Simulation summary

tetragonal SrSc2O2 (space group P4/mmm, #123)
functional: r²SCAN
mass density: 3.13 g/cm^3
energy relative to the most stable decomposition products: 167 meV atom⁻¹
E_coh: 5.51 eV atom⁻¹
N(EF): 0.33 per eV per atom

rhombohedral LiCrTc2O6 (space group R3, #146)
functional: r2SCAN linear response
spin-wave bandwidth (linear response): 249 meV
mean-field TC from linear-response exchange parameters: 965 K
spin wave stiffness coefficient calculated by the linear-response method: 417 meV Å²

tetragonal ScCr2As2 (space group P4/nmm, #129)
functional: r2SCAN+rVV10
remark: the magnetic order is undecided
highest magnetic moment on any atom: 3.38 μ_B
magnetization: 0.00 T
abs(P(EF)): 0.00 %

orthorhombic ZrFeSn2 (space group Pbam, #55)
functional: r²SCAN
atomic volume: 19.6 Å³ per atom

monoclinic Rh2Si3Bi (space group P2_1/m, #11)
functional: r²SCAN
mass density: 7.65 g/cm^3
energy relative to the most stable decomposition products: 249 meV atom⁻¹
E_coh: 4.85 eV atom⁻¹
N(EF): 0.24 per eV per atom

BiPO4 (space group I41/a), (001) surface
functional: r²SCAN
surface formation energy: 0.59 J/m^2

monoclinic Na4Ni3AuF12 (space group P2_1/c, #14)
functional: r²SCAN
G-modulus: 25 GPa
E: 68 GPa

ScBePS (space group P3m1)
functional: r2SCAN+rVV10
atomic volume: 16.9 Å³ per atom

MgAl2S4 (space group Pmn21)
functional: r²SCAN
mass density: 2.22 g/cm^3
energy relative to the most stable decomposition products: 18 meV atom⁻¹
E_coh: 4.34 eV atom⁻¹

Ru3H (space group P63/mmc)
functional: r²SCAN
bulk modulus K: 323 GPa

monoclinic Ti2RuO6 (space group P2_1/c, #14)
functional: r2SCAN+U
highest magnetic moment on any atom: 1.14 μ_B
magnetization: 0.00 T
lowest energy among non-FM spin configurations, referenced to FM: -101 meV per magnetic atom

MoRe3C2 (space group P-6m2), (10-13) surface
functional: r²SCAN
surface formation energy: 3.74 J/m^2

Co2NbMoS6 (space group C2/m)
functional: r2SCAN+rVV10
mass density: 5.13 g/cm^3
energy relative to the most stable decomposition products: 36 meV atom⁻¹
E_coh: 4.99 eV atom⁻¹
N(EF): 0.21 per eV per atom

LiCo2O4 (space group Fd-3m)
functional: r²SCAN
bulk modulus K: 164 GPa

trigonal Sb4As2Te3 (space group P-3m1, #164)
functional: HSE06 with spin-orbit coupling
bandgap calculated using HSE06 with SOC: 0.00 eV
E_inv (HSE06, negative for inverted bands): -0.89 eV

GeMo2O7 (space group P21)
functional: r2SCAN+rVV10
atomic volume: 10.7 Å³ per atom